{"compound": "Si vacancy near the interface of coherently strained Si0.5Ge0.5 on a Si(001) substrate", "system": "7.5 Å into the Si from interface 1, at a site bonded to 4 Si", "method": "HSE06", "remark": "one site in one model; shallow levels aren't counted", "stable charge state at the VBM of Si0.5Ge0.5 [e]": 0.00, "stable charge state for the Fermi level at the Si0.5Ge0.5 conduction band minimum [e]": -2}